First-principles data

Within v2-sregTM, a (110)-oriented slab of Fe-Co-Ni compound Fe5CoNi4 (about 8 Å thick ({310} on the underlying tetragonal axes)) is found to have a DOS within ~0.2 eV of E_F of 0.832 states/eV per atom, a spin polarization near the Fermi level of -59.30 % and a largest atomic spin magnetic moment of 2.999 Bohr magnetons.